compound; system; functional; mixing enthalpy ΔH_mix with respect to WMoSe4 and WMoTe4 in the same 2D structure [meV/atom]
WMoTe2Se2; sheet; DFT (PBEsol); 8.820